an IrGe contact on SiGe(001) was studied in r²SCAN, where its interface energy equals 0.749 J/m². Within r²SCAN+rVV10, Tl2Ga4O9 [P63/mcm, No. 193] is found to have a formation energy of -1.68 eV per atom. the interface of Si0.625Ge0.3125Sn0.0625 with Si1−xGex (x = 0.28125), coherently strained to (001)-oriented Si0.75Ge0.25 was studied in HSE06 + SOC, where its electron barrier from the first layer into the second equals -0.0210 eV, its hole barrier from the first layer into the second equals 0.249 eV, its calculated first layer's gap equals 0.788 eV and its calculated second layer's gap equals 1.02 eV. Within r²SCAN+rVV10 with HSE06 band edges, the hexagonal CuAlO2(10-10)/Bi2GeTe4(0001) interface is found to have a valence offset (film less substrate) of -0.946 eV and a conduction offset (film less substrate) of 2.21 eV. the Xe(110)/GeF2(011) interface was studied in r²SCAN+rVV10 with HSE06 band edges, where its valence offset (film less substrate) equals -0.669 eV and its conduction offset (film less substrate) equals 1.16 eV. Fe(111) on a BAs(111)B substrate, lattice match 2 was studied in r²SCAN+rVV10 with HSE06 band edges (remark: this method failed a lab check: a barrier's change between two metals on one substrate), where its electron barrier equals 1.55 eV and its hole barrier equals 0.207 eV. KLaO2 [R-3m, No. 166] was studied in r²SCAN, where its density equals 4.69 g/cm³, its energy above competing phases equals -112 meV/atom and its cohesive energy equals 5.48 eV/atom. In the lab, it shows a density of 4.68 g/cm³ (α-NaFeO2 type, powder, directly measured, not X-ray density). the GaSb(110)/BaCu2Se2(001) interface was studied in r²SCAN+rVV10, where its work of separation equals 0.918 J/m², its shortest distance across equals 2.43 Å and its interface dipole equals -0.427 eV. Within r²SCAN+rVV10 with HSE06 band edges, the LaCuOSe(100)/LaOS(201) interface is found to have a valence offset (film less substrate) of 0.213 eV and a conduction offset (film less substrate) of 0.324 eV. Fd-3m ZnGa2O4(100) on F-43m ZnTe(100), fit 2 was studied in r²SCAN+rVV10 with HSE06 band edges, where its valence offset (film less substrate) equals -2.95 eV and its conduction offset (film less substrate) equals -0.569 eV. Within PBE0, ZnBe3O4 [I-42m, No. 121] is found to have a band gap by PBE0 of 7.11 eV. Na(100) on a BaZrO3(100) substrate was studied in r²SCAN+rVV10 with HSE06 band edges (remark: this method failed a lab check: a barrier's change between two metals on one substrate), where its electron barrier equals 0.153 eV and its hole barrier equals 4.53 eV. Within r²SCAN+rVV10, Pm-3m TbHg(110) on F-43m GaP(110) is found to have a shortest distance across of 2.85 Å and an interface dipole of -0.970 eV. Within r²SCAN+rVV10 with HSE06 band edges, Ni3Sn4(100) on a CaS(100) substrate, lattice match 2 (remark: this method failed a lab check: a barrier's change between two metals on one substrate) is found to have an electron barrier of 1.20 eV and a hole barrier of 2.19 eV. Be on CdSe(0001) was studied in r²SCAN with HSE06 band edges (remark: this method failed a lab check: a barrier's change between two contacts on one III–V crystal; this method failed a lab check: a barrier's change between two nitrides or other such compounds on Si or Ge), where its electron barrier equals -0.204 eV and its hole barrier equals 1.62 eV. Fm-3m RbCl(100) on Fm-3m PbTe(100), fit 2 was studied in r²SCAN+rVV10, where its work of separation equals 0.235 J/m², its shortest distance across equals 3.11 Å and its interface dipole equals -0.527 eV. Within r²SCAN+rVV10 with HSE06 band edges, Nb2B3(010) on a ZnF2(110) substrate (remark: this method failed a lab check: a barrier's change between two metals on one substrate) is found to have an electron barrier of 0.885 eV and a hole barrier of 5.27 eV. palladium dioxide [Pnnm, No. 58] was studied in r²SCAN, where its calculated band gap equals 0.43 eV. Within HSE06 + SOC, the interface of In0.4375Ga0.5625As0.9375Sb0.0625 with In0.375Al0.125Ga0.5As0.625Sb0.375, coherently strained to (001)-oriented InP is found to have an electron barrier from the first layer into the second of 0.302 eV, a hole barrier from the first layer into the second of -0.231 eV, a calculated first layer's gap of 0.539 eV and a calculated second layer's gap of 0.611 eV. Within r²SCAN+rVV10, Rh(001)/CaSnO3(001) (orthorhombic perovskite structure) (remark: this method failed a lab check: a work of adhesion's change between two substrates) is found to have a work of separation of 2.21 J/m², a work of adhesion (at most twice the metal's surface energy) of 2.21 J/m² and a contact angle of 106 degrees. Within r²SCAN, CaHfO3 [R3c] is found to have a bulk modulus of 165 GPa. Within r²SCAN with HSE06's edges, HfRuRh2In2 [P4mm, No. 99] (partner: GaN(10-10), face: (0 0 1)) is found to have a Schottky barrier for electrons against GaN(10−10) by r2SCAN with HSE06's edges of 1.44 eV and a Schottky barrier for holes against GaN(10−10) by r2SCAN with HSE06's edges of 1.76 eV. the PbS(100)/Hf2N2S(0001) interface was studied in r²SCAN+rVV10 with HSE06 band edges, where its valence offset (film less substrate) equals 0.562 eV and its conduction offset (film less substrate) equals -0.745 eV. KZr2N3 [P-3m1] (partner: Cu(001)) was studied in r²SCAN, where its work of adhesion to Cu(001) by r2SCAN equals 0.54 J/m², its wetting ratio with Cu(001) by r2SCAN equals 0.15 and its energy of the interface with Cu(001) by r2SCAN equals 2.03 J/m². Within r²SCAN+rVV10 with HSE06 band edges, TaB2(10-11) on an InNbO4(110) substrate (remark: this method failed a lab check: a barrier's change between two metals on one substrate) is found to have an electron barrier of 0.910 eV and a hole barrier of 3.96 eV. an Er3Si5 contact on Si(110) was studied in r²SCAN, where its interface energy equals 0.595 J/m². Within r²SCAN+rVV10, the CaS(100)/AgInS2(101) interface is found to have a work of separation of 0.434 J/m², a shortest distance across of 2.59 Å and an interface dipole of -1.34 eV. Within r²SCAN, Mn2Fe3Si [P4mm, No. 99] is found to have a shear modulus of 74 GPa and a Young's modulus of 188 GPa. the ZnSe(110)/LaSF(001) interface, lattice match 2 was studied in r²SCAN+rVV10 with HSE06 band edges, where its valence offset (film less substrate) equals 1.20 eV and its conduction offset (film less substrate) equals 1.19 eV. HgCd2ZnS4 [Pmn21, No. 31] was studied in HSE, where its calculated least direct gap equals 1.90 eV and its calculated band gap with spin-orbit coupling equals 1.89 eV. W(100)/monolayer Bi2Te3 was studied in r²SCAN+rVV10 (remark: the sheet didn't stay whole), where its unrelaxed work of separation equals 4.01 J/m², its spacing equals 1.86 Å, its work function of the contact equals 4.20 eV and its change of vacuum level on adding the sheet equals 0.234 eV. the interface of β-(AlxGa1−x)2O3 (x = 0.25) with β-AlInxGa1−xO3 (x = 0.25), coherently strained to (001)-oriented β-Ga2O3 was studied in a dielectric-dependent hybrid + SOC (remark: this method failed a lab check: barrier for holes), where its hole barrier from the first layer into the second equals 0.150 eV.